DFT results

PBEsol predicts that monoclinic ordered Ge₀.₁₂₅Si₀.₈₇₅ in Pm, monoclinic has a min. optical phonon freq. at Γ (imag. as negative) of 75.94 cm-1.

PET-OMAD-S (machine-learned potential) predicts that VN in P-6m2 (on the lattice of TaN) has a min. optical phonon freq. at Γ (imag. as negative) of 261.8 cm-1.